Computed values

Rb2Ti4O9 in C2/m, neutral O vacancy, O-rich | r2SCAN+U | defect formation energy 5.62 eV
AgLaO2 in #166, neutral oxygen vacancy (V_O), O-rich | r²SCAN | defect formation energy 4.36 eV